Simulation summary

* Al(C2H5)3 adsorbed on Al-terminated γ-TiAl(110) precovered with 3.7 N(CH3)2 per nm², 1.37 nm² cell: rev-vdW-DF2 (remark: this method missed its lab check on clean surfaces; it may split as it lands; an adsorbed state may be short-lived; it binds differently on the clean surface) ΔE_ads relative to the clean surface (positive = weaker adsorption) 0.52 eV
* amorphous SiO2 with 4.1 OH per nm², band of the N-C stretch of CH3 bonded to N (mixed with the N-C stretch of CH2 bonded to C and N; one mode per cell) at the reacting site after the step O-H* + (O)2Hf(NEtMe)2* → (O)3Hf(NEtMe)* + HNEtMe (earlier: Hf(NEtMe)4 binds at O-H and loses NEtMe as HNEtMe, then the grafted group loses NEtMe as HNEtMe to another O-H), 1.5 nm² cell: PBEsol (remark: not checked against measurements; one small patch, and a learned potential made the glass; the product may have lower forms; rough, from few k-points) in-plane infrared intensity I_x + I_y per cell 53 km/mol
* pentatitanium trisilicide [P6₃/mcm, hexagonal], Mn5Si3-type structure, in tension along [2-1-10], other stresses relaxed: PBEsol (remark: the same calculation in r2SCAN missed its lab check) ideal tensile strength (first maximum of the true stress) 28.7 GPa
* the aqueous equilibrium [Pb(C2H4NO2)(H2O)3]⁺ ⇌ [Pb(C2H4NO2)(OH)(H2O)] + H2O + H⁺, ligand, in any protonation state: glycinate: ωB97M-V/SMD//B3LYP-D4 with 12 explicit outer waters (remark: this method missed its lab check; the method's mean absolute error on like measurements is 1.6 log units) negative base-10 logarithm of the acid dissociation constant at 25 °C 7.0, standard molar Gibbs energy of reaction at 25 °C 40.0 kJ/mol
* O vacancy near the interface of orthorhombic HfO₂(100) on amorphous Al₂O₃, 0.1 Å into the orthorhombic HfO2 from interface 2, at a site bonded to 1 Al + 2 Hf: TASK (remark: one site in one model; the same calculation in HSE06 missed its lab check) E(+2/0) − E_v, orthorhombic HfO₂ 3.77 eV
* isolated Mg adatom at the A-type step (square microfacet) of Ir(111): PBEsol (remark: the same calculation in r2SCAN+rVV10 missed its lab check on metal adatoms) atomic adsorption energy at the ascending step edge, relative to the free atom (negative if bound) -3.956 eV
* C [Fd-3m], Be on C's site, charge -1, spin 1/2, about C3v symmetry, nucleus: C with 4 C at 1.53 to 1.55 Å, 2.41 Å from the atom with the most spin, mean of 3 alike: DD-PBE0 on HSE06 geometries ¹³C Fermi contact term a 22.8 MHz, ¹³C anisotropic hyperfine parameter b (A∥ = a + 2b) 5.13 MHz, net unpaired spin inside the atomic Voronoi polyhedron 0.037 electrons
* amorphous In-Ga-Zn oxide (In:Ga:Zn = 1:3:6), O atom (bonded to 1 In, 1 Ga and 1 Zn; to 2 In, 1 Ga and 1 Zn without the defect; 1.78 Å from the defect) at interstitial H (charge -1; as a hydroxyl; nearest metals Zn at 2.5 Å, Zn at 2.6 Å, In at 2.7 Å, In at 2.8 Å and In at 3.1 Å): HSE06 on r²SCAN geometries (remark: such values missed their lab check; a learned potential made the glass; metals trap two of the electrons, and in HSE06 such forms are almost never as stable as charge +1) electric quadrupole coupling constant C_Q of the O-17 nucleus 3.99 MHz